According to MS2, triclinic Al2InN4Sc (P1) (P1 ordering, 56% unlike pairs) (remark: doubtful: it includes the strain energy of another functional's geometry) has an energy relative to the ordered Pm structure of -9.805 meV atom⁻¹.
At the hybrid DFT (HSE06) level, triclinic Al3GaN4 (P1) (Cm ordering, 42% unlike pairs) (remark: doubtful: it includes the strain energy of another functional's geometry) shows an energy relative to the ordered Pm structure of 0.611 meV atom⁻¹.
According to DFT (r2SCAN), monoclinic AlGa3Sb4 (Cm) (Cm ordering, 46% unlike pairs) (remark: doubtful: it includes the strain energy of another functional's geometry) has an energy relative to the ordered Pm structure of 0.155 meV atom⁻¹.
At the PBE+D3(BJ) level, monoclinic AlGaN2 (Cm) (remark: doubtful: it includes the strain energy of another functional's geometry) shows an energy relative to the ordered Pm structure of -6.299 meV atom⁻¹.
At the DFT (LDA) level, Bi2Sb2Se3STe2 (Cm) shows an energy relative to the ordered Pm structure of -1.198 meV atom⁻¹.
At the rVV10 level, orthorhombic Ge2SSe (Pmn2_1) shows an energy relative to the ordered Pm structure of 1.292 meV atom⁻¹.
According to DFT-PBE, orthorhombic MoSeTe (Amm2) (remark: doubtful: it includes the strain energy of another functional's geometry) has an energy relative to the ordered Pm structure of 10.27 meV atom⁻¹.
According to DFT-PBE, orthorhombic GePdPtSi (Pmn2_1) (remark: doubtful: it includes the strain energy of another functional's geometry) has an energy relative to the ordered Pm structure of -1.478 meV atom⁻¹.
According to PET-OMat-S (machine-learned potential), SnGe3Se4 (Cm) (remark: doubtful: it includes the strain energy of another functional's geometry) has an energy relative to the ordered Pm structure of -3.648 meV atom⁻¹.
According to DFT-PBEsol, triclinic Cd3MgTe4 (P1) (Cm ordering, 42% unlike pairs) has an energy relative to the ordered Pm structure of -0.025 meV atom⁻¹.
According to PET-MAD-S 1.6 (machine-learned potential), monoclinic HfSi4Ti3 (P2_1/m) (P21/m ordering, 30% unlike pairs) has an energy relative to the ordered Pm structure of 0.901 meV atom⁻¹.
At the PBE+D3(BJ) level, BiSb3Te6 (C2/m) shows an energy relative to the ordered Pm structure of -0.354 meV atom⁻¹.
According to PW91, MgZn3O4 (Cc) (remark: doubtful: it includes the strain energy of another functional's geometry) has an energy relative to the ordered Pm structure of -0.109 meV atom⁻¹.
According to DFT (r2SCAN), monoclinic CN2NbZr2 (Cm) (Cm ordering, 67% unlike pairs) has an energy relative to the ordered Pm structure of 0.139 meV atom⁻¹.
At the PET-OMat-S (machine-learned potential) level, monoclinic AlAsGaN (Cm) (Cm ordering, 50% unlike pairs) shows an energy relative to the ordered Pm structure of -1.107 meV atom⁻¹.
According to DFT (LDA), SnGe3C4 (C2/m) (remark: doubtful: it includes the strain energy of another functional's geometry) has an energy relative to the ordered Pm structure of -9.760 meV atom⁻¹.
According to DFT-PBEsol, CaPbZrTiO6 (Amm2) has an energy relative to the ordered Pm structure of -7.005 meV atom⁻¹.
At the hybrid DFT (HSE06) level, orthorhombic In2SSe (Pnma) (remark: doubtful: it includes the strain energy of another functional's geometry) shows an energy relative to the ordered Pm structure of -0.111 meV atom⁻¹.
According to r²SCAN+rVV10, orthorhombic As5In8Sb3 (Pmm2) (Pmm2 ordering, 54% unlike pairs) (remark: doubtful: it includes the strain energy of another functional's geometry) has an energy relative to the ordered Pm structure of -1.886 meV atom⁻¹.
According to PW91, monoclinic BiGa4Sb3 (Cm) (Cm ordering, 46% unlike pairs) (remark: doubtful: it includes the strain energy of another functional's geometry) has an energy relative to the ordered Pm structure of 0.037 meV atom⁻¹.
According to DFT (r2SCAN), monoclinic Mg4SSe3 (Cc) (remark: doubtful: it includes the strain energy of another functional's geometry) has an energy relative to the ordered Pm structure of 0.351 meV atom⁻¹.
At the PBEsol+D3 level, orthorhombic CdMgO4Zn2 (Amm2) shows an energy relative to the ordered Pm structure of -1.813 meV atom⁻¹.
At the PET-MAD-S 1.6 (machine-learned potential) level, monoclinic Ge4SSe3 (Pc) (remark: doubtful: it includes the strain energy of another functional's geometry) shows an energy relative to the ordered Pm structure of -0.653 meV atom⁻¹.
At the MACE-MPA-0 (machine-learned potential) level, orthorhombic Pb8S3Se5 (Pmm2) shows an energy relative to the ordered Pm structure of -0.886 meV atom⁻¹.